When TaLu2LaO7 (Cmcm) (biaxially strained by +1.5% in the (001) plane, cell otherwise fixed) is calculated with r2SCAN, the calculated smallest direct gap is 4.154 eV.
When SnGe3Se2Te2 (R3m) (-2.25% uniaxial strain along [1-100]) is calculated with HSE06, the calculated smallest direct gap is 0.723 eV.